DFT results

Calculations on an In atom (neighbours O at 2.04, 2.11, 2.16 and 2.51 Å; nearest metal Zn at 3.05 Å; 1.94 Å from the defect) with the most spin in its sphere at an O vacancy holding one H (charge 0; as H on metal; the missing O was bonded to 2 In and 1 Zn; nearest metals In at 1.8 Å, In at 1.9 Å, Zn at 2.2 Å, Zn at 2.5 Å and In at 3.5 Å) in reduced-density amorphous InGaZnO4 (ρ = 5.24 g cm⁻³) with LAK on r²SCAN geometries (remark: not checked against measurements; a learned potential made the glass; the isotropic part lacks core polarization; this form is never the stable one in HSE06) yield an isotropic hyperfine constant A_iso of ¹¹⁵In of 2721 MHz, a principal value of A(¹¹⁵In) with the smallest magnitude of 2638 MHz, a ¹¹⁵In A-tensor principal value (middle by absolute value) of 2643 MHz and a principal value of A(¹¹⁵In) with the largest magnitude of 2882 MHz.